interstitial O in amorphous Ga-Zn oxide (Ga:Zn = 5:1), charge -1, with O bonded to Ga at 1.89 Å, Ga at 1.97 Å, Zn at 2.09 Å / r2SCAN (remark: a learned potential made the glass) / Bader charge of that O -1.12 e